Simulation summary

## beta-Si3N4 (P63/m), Ge on Si's site next to Hf on Si's site, net spin 1 μB at charge -1 and 0 μB at charge -2, in a metastable form at charge -1
r2SCAN + one-dimensional multiphonon theory with HSE06 coupling results
remark: it has rearranged away from the named sites; one charge is never the lowest (negative U); one vibration describes it poorly; other routes probably dominate; depends on where the coupling is taken; such values missed their lab check badly, and real capture can be far faster
direct multiphonon capture cross-section at 300 K (hole capture at charge -2): 1e-16 cm²

## alpha-quartz SiO2 (P3221), P on Si's site next to P on Si's site, net spin 1 μB at charge -1 and 0 μB at charge -2, in a metastable form at charge -1
r2SCAN + one-dimensional multiphonon theory with HSE06 coupling results
remark: one charge is never the lowest (negative U); one vibration describes it poorly; the repulsion is overstated; such values missed their lab check badly, and real capture can be far faster
direct multiphonon capture cross-section at 300 K (electron capture at charge -1): 2.4e-18 cm²

## 4H-SiC (P6_3mc, #186), Mg-B pair (Mg_Si–B_C), Si at the h site, C at the k site, total moment 2 μB for q = +1 and 1 μB for q = 0, metastable geometry for q = +1
DD-r2SCAN + one-dimensional multiphonon theory with HSE06 coupling results
remark: one charge is never the lowest (negative U); from an extrapolated curve; such values missed their lab check badly, and real capture can be far faster
direct multiphonon capture cross-section at 300 K (hole capture at charge 0): 4.8e-15 cm²

## o-HfO2 (Pca2_1, #29), Mg atom occupying a Hf lattice site (Mg_Hf), total magnetic moment 1 μB for q = +1 and 0 μB for q = 0, metastable configuration at q = 0
HISS + one-dimensional multiphonon theory with HSE06 coupling results
remark: the same atoms are lower as another defect; near or past the s-wave limit, so it only shows fast capture; such values missed their lab check badly, and real capture can be far faster
direct multiphonon capture cross-section at 300 K (hole capture at charge 0): 5.6e-14 cm²

## monoclinic ZrO2, C atom occupying an O lattice site (C_O), at the O site with 4 Zr neighbors (average distance 2.21 Å), spin moment 1 μB in the -1 charge state and 0 μB in the -2 charge state
DD-r2SCAN + one-dimensional multiphonon theory with HSE06 coupling results
remark: one charge is never the lowest (negative U); such values missed their lab check badly, and real capture can be far faster
direct multiphonon capture cross-section at 300 K (electron capture at charge -1): 3.4e-24 cm²

## antiferrodistortive SrTiO3, Co atom occupying a Ti lattice site (Co_Ti), total magnetic moment 1 μB for q = 0 and 2 μB for q = -1, metastable configuration at q = -1
r2SCAN + one-dimensional multiphonon theory with HSE06 coupling results
remark: the spin is unsure; a lower electronic state was found; the carrier changes its orbital on the way; depends on the cell's size; may include a distortion of the host itself; from an extrapolated curve; depends on where the coupling is taken; such values missed their lab check badly, and real capture can be far faster
direct multiphonon capture cross-section at 300 K (electron capture at charge 0): 3e-15 cm²

## wurtzite ZnO (P63mc), Sn on Zn's site next to interstitial H, net spin 0 μB at charge +3 and 1 μB at charge +2, in a metastable form at charge +3
HSE06 + one-dimensional multiphonon theory results
remark: one charge is never the lowest (negative U); the pair isn't bound at some charges; one vibration describes it poorly; the repulsion is overstated; such values missed their lab check badly, and real capture can be far faster
direct multiphonon capture cross-section at 300 K (hole capture at charge +2): 4.3e-23 cm²
direct multiphonon capture cross-section at 450 K (hole capture at charge +2): 7e-22 cm²
direct multiphonon capture coefficient at 300 K (hole capture at charge +2): 3.9e-16 cm³/s
activation energy of the capture cross-section near 300 K (hole capture at charge +2): 0.20 eV

## HfZrO4 (Pc, #7), Au atom occupying a Hf lattice site (Au_Hf), spin magnetic moments of 1 and 0 μB in charge states -2 and -3, respectively
DD-r2SCAN + one-dimensional multiphonon theory with HSE06 coupling results
remark: it has rearranged away from the named sites; one vibration describes it poorly; depends on where the coupling is taken; such values missed their lab check badly, and real capture can be far faster
direct multiphonon capture cross-section at 300 K (electron capture at charge -2): 2.7e-23 cm²

## rutile (TiO2), Pt atom occupying a Ti lattice site (Pt_Ti), spin magnetic moments of 1 and 0 μB in charge states +1 and 0, respectively
HSE06 + one-dimensional multiphonon theory results
remark: depends on the cell's size; the host also self-traps holes; near or past the s-wave limit, so it only shows fast capture; such values missed their lab check badly, and real capture can be far faster
direct multiphonon capture cross-section at 300 K (hole capture at charge 0): 2.4e-14 cm²
direct multiphonon capture cross-section at 150 K (hole capture at charge 0): 3.6e-14 cm²
direct multiphonon capture cross-section at 450 K (hole capture at charge 0): 1.8e-14 cm²
direct multiphonon capture coefficient at 300 K (hole capture at charge 0): 1.7e-07 cm³/s
activation energy of the capture cross-section near 300 K (hole capture at charge 0): -0.02 eV

## wurtzite GaN, Sc-F pair (Sc_Ga–F_N), spin magnetic moments of 1 and 0 μB in charge states +1 and 0, respectively
HSE06 + one-dimensional multiphonon theory results
remark: one charge is never the lowest (negative U); it has rearranged away from the named sites; near or past the s-wave limit, so it only shows fast capture; such values missed their lab check badly, and real capture can be far faster
direct multiphonon capture cross-section at 300 K (electron capture at charge +1): 1.4e-12 cm²
direct multiphonon capture cross-section at 150 K (electron capture at charge +1): 3.1e-12 cm²
direct multiphonon capture cross-section at 450 K (electron capture at charge +1): 8.7e-13 cm²
direct multiphonon capture coefficient at 300 K (electron capture at charge +1): 3.7e-05 cm³/s
activation energy of the capture cross-section near 300 K (electron capture at charge +1): -0.03 eV

## β-Ga2O3 (C2/m), K on Ga's site, on the Ga site with 6 O neighbours at a mean 2.00 Å, net spin 1 μB at charge +1 and 0 μB at charge 0
r2SCAN + one-dimensional multiphonon theory with HSE06 coupling results
remark: the same atoms are lower as another defect; other routes probably dominate; such values missed their lab check badly, and real capture can be far faster
direct multiphonon capture cross-section at 300 K (electron capture at charge +1): 8e-21 cm²

## Si-I, Ni-In pair (Ni_i–In_Si), total magnetic moment 1 μB for q = 0 and 0 μB for q = -1, metastable configuration at q = -1
HISS + one-dimensional multiphonon theory with HSE06 coupling results
remark: other routes probably dominate; depends on where the coupling is taken; such values missed their lab check badly, and real capture can be far faster
direct multiphonon capture cross-section at 300 K (electron capture at charge 0): 2.2e-18 cm²

## h-BN (P63/mmc), B on N's site, net spin 1 μB at charge +1 and 0 μB at charge 0
HSE06 + one-dimensional multiphonon theory results
remark: one vibration describes it poorly; depends on where the coupling is taken; such values missed their lab check badly, and real capture can be far faster
direct multiphonon capture cross-section at 300 K (hole capture at charge 0): 8.1e-15 cm²
direct multiphonon capture cross-section at 150 K (hole capture at charge 0): 1.3e-14 cm²
direct multiphonon capture cross-section at 450 K (hole capture at charge 0): 5.9e-15 cm²
direct multiphonon capture coefficient at 300 K (hole capture at charge 0): 6.1e-08 cm³/s
activation energy of the capture cross-section near 300 K (hole capture at charge 0): -0.02 eV

## sapphire (Al2O3), H-Si pair (H_i–Si_Al), total magnetic moment 1 μB for q = +1 and 0 μB for q = 0, metastable configuration at q = 0
HISS + one-dimensional multiphonon theory with HSE06 coupling results
remark: one charge is never the lowest (negative U); other routes probably dominate; such values missed their lab check badly, and real capture can be far faster
direct multiphonon capture cross-section at 300 K (electron capture at charge +1): 6.7e-16 cm²
direct multiphonon capture cross-section at 300 K (hole capture at charge 0): 5.6e-24 cm²

## rutile GeO2 (P4_2/mnm, #136), Os atom occupying a Ge lattice site (Os_Ge), spin magnetic moments of 0 and 1 μB in charge states +2 and +1, respectively
HISS + one-dimensional multiphonon theory with HSE06 coupling results
remark: a lower electronic state was found; other routes probably dominate; such values missed their lab check badly, and real capture can be far faster
direct multiphonon capture cross-section at 300 K (hole capture at charge +1): 3.5e-23 cm²

## zircon-type HfSiO4, F atom occupying an O lattice site (F_O), spin magnetic moments of 1 and 0 μB in charge states 0 and -1, respectively
HSE06 + one-dimensional multiphonon theory results
remark: one charge is never the lowest (negative U); such values missed their lab check badly, and real capture can be far faster
direct multiphonon capture cross-section at 300 K (electron capture at charge 0): 2.1e-15 cm²
direct multiphonon capture cross-section at 150 K (electron capture at charge 0): 2.2e-15 cm²
direct multiphonon capture cross-section at 450 K (electron capture at charge 0): 2.2e-15 cm²
direct multiphonon capture coefficient at 300 K (electron capture at charge 0): 9.8e-09 cm³/s
activation energy of the capture cross-section near 300 K (electron capture at charge 0): 0.00 eV

## bixbyite In2O3, Mn atom occupying an In lattice site (Mn_In), 6-fold O-coordinated In site, mean distance 2.19 Å, total magnetic moment 3 μB for q = +1 and 4 μB for q = 0, metastable configuration for q = +1
HSE06 + one-dimensional multiphonon theory results
remark: the host also self-traps holes; such values missed their lab check badly, and real capture can be far faster
direct multiphonon capture cross-section at 300 K (hole capture at charge 0): 5.3e-16 cm²
direct multiphonon capture cross-section at 150 K (hole capture at charge 0): 5.7e-16 cm²
direct multiphonon capture cross-section at 450 K (hole capture at charge 0): 5.2e-16 cm²
direct multiphonon capture coefficient at 300 K (hole capture at charge 0): 2.8e-09 cm³/s
activation energy of the capture cross-section near 300 K (hole capture at charge 0): 0.00 eV

## cubic Y2O3, Si atom occupying an Y lattice site (Si_Y), 6-fold O-coordinated Y site, mean distance 2.28 Å, total magnetic moment 0 μB for q = -1 and 1 μB for q = -2, metastable configuration for q = -2
r2SCAN + one-dimensional multiphonon theory with HSE06 coupling results
remark: it has rearranged away from the named sites; one charge would lose its carrier to a band; such values missed their lab check badly, and real capture can be far faster
direct multiphonon capture cross-section at 300 K (electron capture at charge -1): 2e-21 cm²